Calculated properties

Calculations on gaseous LuS (name: lutetium monosulfide) with binary-encounter-Bethe (BEB) theory on Hartree-Fock orbitals with an ωB97M-V threshold (remark: not checked against measurements; Hartree-Fock's electronic state may differ from DFT's) yield a total ionisation cross section σ_ion for 8 eV electrons of 0.242 Å², a total ionisation cross section σ_ion for 10 eV electrons of 1.49 Å², a total ionisation cross section σ_ion for 12 eV electrons of 3.12 Å², a total ionisation cross section σ_ion for 15 eV electrons of 5.08 Å², a total ionisation cross section σ_ion for 20 eV electrons of 7.19 Å² and a total ionisation cross section σ_ion for 30 eV electrons of 9.26 Å².

Calculations on F replacing P in zinc blende AlP (defect charge +2, F in a relaxed off-site position, scattering by free carriers excluded, 1e20 defects per cm³) with r2SCAN + T-matrix and Boltzmann transport (remark: this method missed its lab check on dopants that give free carriers; the defect's scattering is probably a little low) yield a κL (300 K, defect IFC perturbation only) of 40.3 W/(m K).

With PBE0-D3(BJ)//ωB97X-D3(BJ), we obtain for the gas-phase dissociative ionization e⁻ + GaF3(CO) → GaF2(CO)⁺ + F + 2 e⁻ (remark: not checked against measurements) a thermochemical onset at 0 K of 13.39 eV.

With PBEsol on rescaled r2SCAN geometries (VASP), we obtain for K interstitial at the (111) intrinsic stacking fault in Si (space group Fd-3m) (+1 charge state, referenced to its preferred site in the bulk) (remark: not checked against measurements) a relative energy of the site adjacent to 6 silicon atoms at a distance of 1.6 Å from the middle of the fault of -1.473 eV.

Calculations on the reaction Cl* + H* → HCl(g) (recombinative desorption) at two neighbouring atoms of a step's edge (Si-Cl and Si-H) on otherwise H-passivated 4H-SiC(000-1) surface with bilayer-high steps (2.62 nm² surface cell) with ωB97M-V//r2SCAN+rVV10 (remark: not checked against measurements) yield a reaction energy to the separated products of 4.63 eV.

Calculations on the reaction CCHCHCCHC* → CHCCHCHC* + C* on Rh(111) precovered with 4.0 CO per nm² (1.01 nm² cell) with harmonic transition-state theory on rev-vdW-DF2 (remark: this method missed its lab check on clean surfaces' barriers) yield a log10 k_fwd (s⁻¹) at 200 °C of -0.7, a log10 k_fwd (s⁻¹) at 300 °C of 1.8, a log10 k_fwd (s⁻¹) at 400 °C of 3.6 and a base-10 logarithm of the per-site reverse rate constant in s⁻¹ at 300 °C and unit coverages of 2.6.

Calculations on a full inhibitor layer of ethanol (bound by EtOH → C2H5O* + ½ H2) on pristine Co(0001) (1.47 nm² supercell, coverage of 5.4 molecules/nm²) with r2SCAN+rVV10 yield a mean O-Co bond length to the surface of 2.00 Å, a mean Q_Bader of a molecule's largest adsorbed fragment of -0.63 e and a change in surface dipole moment per simulation cell from the uninhibited surface (positive when its positive end faces outward) of 1.80 e Å.

Calculations on gaseous WCl(OH) (name: chloro(hydroxo)tungsten) with B2GP-PLYP-D3(BJ)//ωB97X-D3(BJ) (remark: not checked against measurements) yield a first VDE of the corresponding monoanion of 1.64 eV.

Calculations on the reaction HfCp(NMe2)3 → C11H22HfN3* + H* (by C-H scission; HfCp(NMe2)3 = (cyclopentadienyl)tris(dimethylamido)hafnium) at a full inhibitor layer of CF3COOH (bound by CF3COOH → C2OF3* + O* + ½ H2; 3.4 per nm²) on pristine W(110) (1.48 nm² surface unit cell, gas-phase pressure of 10 Pa) with transition-state theory on optB88-vdW//r2SCAN+rVV10 (remark: not checked against measurements; the adsorbed precursor is ionized, so this holds only at about one per cell; with estimated vibrations) yield a log10 of the first-order rate constant for reaction of the adsorbed species, in s⁻¹, at 250 °C of 10.4.

With LDA on r2SCAN+rVV10 geometries, we obtain for a slab model of the orthorhombic Pca21 HfO2 (011) surface (free-standing, 6 cation layers) (without surface passivation, polar axis along [001]) (remark: not checked against measurements; it may have no barrier to the lower form; only metastable) a vacuum level of the positively polarized surface relative to the negatively polarized surface of -1.17 eV.

Calculations on amorphous In-Zn oxide (In:Zn = 1:2) with r²SCAN (remark: a learned potential made the glass) yield a high-frequency relative permittivity (ε∞) of 4.55 and a density of 6.17 g/cm³.

With TASK, we obtain for an interstitial C atom close to the interface between SiO2 and 4H-SiC(1-100) (0.9 Å into the 4H-SiC from interface 1, bonded to 3 C at charge +2, bonded to 3 C + 1 Si at charge -4) (remark: one site in one model; includes a wider rearrangement of the stack; the defect moves or rebonds away from this site; not converged with the cell's size; an unsure charge correction; the same calculation in HSE06 missed its lab check) an effective correlation energy U (negative for negative-U behavior), charge state -1 of -1.93 eV, an effective correlation energy U (negative for negative-U behavior), charge state -2 of 1.72 eV and an effective correlation energy U (negative for negative-U behavior), charge state -3 of 0.37 eV.

Calculations on LaOs2Si2 (space group I4/mmm) ((001)-oriented single crystal, current in the (001) plane at 90° to [100], completely diffuse boundary scattering at the surfaces) with r2SCAN + a Boltzmann size-effect model (remark: not checked against measurements; its bulk resistivity comes from a calculation that missed its lab check) yield a thin-film resistivity at 295 K and 5 nm thickness of 51.1 μΩ-cm, a thin-film resistivity at 295 K and 10 nm thickness of 39.7 μΩ-cm and a thin-film resistivity at 295 K and 20 nm thickness of 33.2 μΩ-cm.

Calculations on the reaction Si-O + H2O → Si-OH + H-O of one molecule with one Si-O bond in Si36O75H6 model of amorphous SiO2 with a 1:6 OH-to-Si ratio (at one 1.62 Å bond picked for a low product, with the attacked Si bonded to 4 O, and the leaving O to 2 Si at an angle of 152° to the bond, with the molecule beside it, before it reacts) with r2SCAN+rVV10 (remark: the glass is a bond-switching model) yield an interatomic distance from the attacked Si center to the leaving-group O of 1.62 Å, a distance between the attacked Si and the O of the molecule of 4.59 Å, an interatomic distance between the reacting molecule's O and the migrating H of 0.97 Å and a d(O_leaving–H_transferred) of 5.38 Å.

With scalar-relativistic ωB97M-V, we obtain for the chlorine–molybdenum neutral-atom pair in isolation (zero of energy at infinitely separated atoms, lowest electronic state obtained) (remark: not checked against measurements) a pair potential V(r) at r = 0.6 Å of 757.2 eV, a pair potential V(r) at r = 0.7 Å of 465.9 eV, a pair potential V(r) at r = 0.8 Å of 293.2 eV, a pair potential V(r) at r = 0.9 Å of 183.6 eV, a pair potential V(r) at r = 1 Å of 115.1 eV and a pair potential V(r) at r = 1.1 Å of 73.89 eV.

Calculations on the gas-phase reaction CoCp(CO)(thf) → CoCp(thf) + CO (thf: tetrahydrofuran) with PBE0-D3(BJ) (remark: this method missed its lab check; the functionals disagree widely; a ground state's spin is unsure) yield a BDE_298 of 144.9 kJ mol⁻¹ and a molar reaction entropy Δ_rS_m at 298 K and 1 bar of 155 J/(mol K).

Calculations on the gas-phase dissociative ionization e⁻ + Nb(NtBu)Cl3 → NbCl3⁺ + NtBu + 2 e⁻ with ωB97M-V//ωB97X-D3(BJ) (remark: not checked against measurements) yield a thermochemical onset at 0 K of 13.56 eV.

Calculations on a single Cu adatom on Cu(100) with Pb in a quarter of its top layer with transition-state theory on PBEsol with r2SCAN+rVV10's prefactor (remark: not checked against measurements; the adatom is metastable, as it's lower once it enters or rearranges the surface; the added element's arrangement is assumed; the prefactor is assumed, and may be tenfold off) yield a Γex per path for adatom exchange with a surface atom at 25 °C of 1.4e+07 s⁻¹, a Γex per path for adatom exchange with a surface atom at 100 °C of 1.7e+08 s⁻¹, a Γex per path for adatom exchange with a surface atom at 250 °C of 2.9e+09 s⁻¹ and a Γex per path for adatom exchange with a surface atom at 400 °C of 1.4e+10 s⁻¹.

With r²SCAN, we obtain for the Al–Al complex (Al(Hf)–Al(Hf)) in HfZrO4 (space group Pc) (polar orthorhombic phase, Hf and Zr in alternate (001) planes, charge -2, atom: Al with 6 O at 1.89 to 2.17 Å, part of the defect) an Al Bader charge q (ground state) of 2.52 e.

With transition-state theory on HSE06-D3(BJ)//r2SCAN+rVV10 with a ωB97M-V cluster correction, we obtain for the reaction O-MoCl4* + Si2H6 → O-MoHCl3* + SiH2(SiH3)Cl (ligand swap with a co-reactant; following O-H* + MoCl5 → O-MoCl4* + HCl; the grafted Mo is bonded to one O of the surface) on α-cristobalite SiO2(101) with 4.9 Q3 silanols (single Si-OH) per nm² (1.63 nm² surface cell) (remark: not checked against measurements) a log10 k_ads→TS (k in s⁻¹) at 300 °C of 4.9 and a log10 k_ads→TS (k in s⁻¹) at 400 °C of 5.8.

Calculations on a Ga atom (bonded to 5 O at 1.87 to 1.99 Å) in amorphous In-Ga oxide (In:Ga = 1:1) (defect-free, quenched sample 3) with r²SCAN (remark: such values missed their lab check; a learned potential made the glass) yield a ⁷¹Ga C_Q of 11.1 MHz and a quadrupolar asymmetry of 0.46.

With CCSD(T)//ωB97X-D3(BJ), we obtain for the gas-phase dissociative electron attachment e⁻ + Al(dmae) → Al⁻ + dmae (dmae: 2-dimethylaminoethoxo) (remark: not checked against measurements) a thermochemical onset at 0 K of 4.96 eV.

With r2SCAN+rVV10//rev-vdW-DF2, we obtain for IrCl(CO) on the Al/Ir-terminated (110) surface of IrAl (remark: the same calculation in rev-vdW-DF2 missed its lab check) a formation energy relative to Ir(s), CH4(g), H2O(g), HCl(g) and H2(g) of 0.79 eV.

With rev-vdW-DF2, we obtain for the reaction SiH2Cl* → SiH2* + Cl* on Si-terminated ZrSi2(021) (axes c < a < b) (remark: this method missed its lab check; the barrier may be too low, as DFT didn't follow the whole path) an activation energy from the adsorbed reactant of 0.27 eV.

With ωB97X-D3(BJ), we obtain for gaseous AlCl2(NH2)⁻ (doublet, anion of: amidodichloroaluminium) a length of the shortest bond between central Al and ligand Cl of 2.215 Å, a longest Al–Cl distance from the central atom to a ligand of 2.225 Å, a distance between Al and N of 1.831 Å, a chlorine–aluminum–chlorine angle of 108 deg, a smallest ∠(Cl–Al–N) of 105 deg and a largest Cl–Al–N bond angle of 111 deg.

Calculations on a C atom (bonded to 3 H and N, and to Ru of the surface; one of 4 alike) of intact adsorbed Ta(NMe2)5 on bare (110) face of RuAl (θ = 1.00 nm⁻²) with PBEsol ΔSCF on r2SCAN+rVV10 geometries (remark: its lab check passed, but had no case like this; at best metastable, as a reacted form is lower) yield a binding energy of the C 1s photoemission line (zero at the Fermi level, calibrated using one measured line) of 285.07 eV.

With LAK on r2SCAN geometries, we obtain for an In atom (bonded to 5 O at 2.08 to 2.18 Å) in a-In–Ga–Zn–O with cation ratio In:Ga:Zn = 2:1:1 (quenched structure 5, no defects) (remark: such values missed their lab check, which had only other elements; a learned potential made the glass) an indium-115 quadrupolar coupling C_Q of 157 MHz.

With HSEsol, we obtain for Sc on In's site in bixbyite In2O3 (space group Ia-3) (in its lowest form at each charge) (remark: not checked against measurements) a relaxation volume of the defect with charge 0 of -2.6 Å^3, a biaxial strain coefficient of the defect formation energy ((001) plane, tensile positive), lowest value over all orientations, charge state 0 of 25 meV/%, a biaxial strain coefficient of the defect formation energy ((001) plane, tensile positive), highest value over all orientations, charge state 0 of 32 meV/%, a dE_f/dε for uniaxial stress ∥ [110] (ε > 0 in tension, q = 0, min. over orientations) of 9 meV/% and a highest slope of formation energy vs. tensile strain among defect orientations, uniaxial stress along [110], charge 0 of 12 meV/%.

With PBEsol on r2SCAN geometries, we obtain for the I1 stacking fault on (0001) in CdSe (space group P63mc) a change in electron potential energy across the fault in the direction of the cation face of -0.022 eV.

Calculations on the gas-phase dissociative ionization e⁻ + Ge(allyl)Cl3 → Ge(allyl)Cl2⁺ + Cl + 2 e⁻ with PBE0-D3(BJ)//ωB97X-D3(BJ) (remark: not checked against measurements) yield a thermochemical onset at 0 K of 11.42 eV.

Calculations on the loss of one F atom from adsorbed Mo(C2H5)F3 to the Mo(110) surface, leaving Mo(C2H5)F2* and F* with r2SCAN+rVV10//rev-vdW-DF2 (remark: this method puts whole depositions too far uphill) yield a reaction energy for separately adsorbed reactants and products of -0.01 eV.

Calculations on polar orthorhombic (Pca21) ZrO2 with Mg on 3.12% of the cation sites and compensating vacancies on 1.56% of the O sites (one Zr31MgO63 quasi-random supercell as a single-domain (111) film, equibiaxial strain of -3%, Voigt axes set with 1 on the long axis and 3 on the polarization vector counted from the fluorite structure) with LDA (remark: not checked against measurements) yield an effective piezoelectric coefficient d33,f of a clamped film along the film normal of -4.90 pm/V.